Calculated properties

monoclinic HfO2 in P2_1/c, monoclinic, nearest-neighbor S_{O}–Nb_{Hf} pair, charge -1, spin 1, on the O site with 3 Hf at a mean 2.08 Å, about C1 symmetry, nucleus: S with 1 Nb at 2.34 Å, 3 Hf at 2.37 to 3.06 Å and 1 O at 2.69 Å, part of the defect, 2.34 Å from the atom with the most spin | HSE (remark: the isotropic part lacks core polarization) | isotropic ³³S hyperfine constant -5.70 MHz | anisotropic ³³S hyperfine parameter b (A∥ = a + 2b) -0.77 MHz
wurtzite GaN in P63mc, Mn on Ga's site next to S on N's site, charge +1, spin 2, about Cs symmetry, nucleus: S with 3 Ga at 2.24 to 2.26 Å and 1 Mn at 2.34 Å, part of the defect, 2.34 Å from the atom with the most spin | PBEsol on HSE06 geometries (remark: the isotropic part lacks core polarization) | isotropic ³³S hyperfine constant 13.1 MHz | anisotropic ³³S hyperfine parameter b (A∥ = a + 2b) 1.34 MHz
4H-SiC, S_{Si}, 4H polytype, charge -1, spin 1/2, on the quasi-cubic site of Si, about Cs symmetry, nucleus: S with 3 C at 1.87 to 1.92 Å, part of the defect, 1.91 Å from the atom with the most spin | HSE (remark: the isotropic part lacks core polarization) | isotropic ³³S hyperfine constant 708 MHz | anisotropic ³³S hyperfine parameter b (A∥ = a + 2b) 10.7 MHz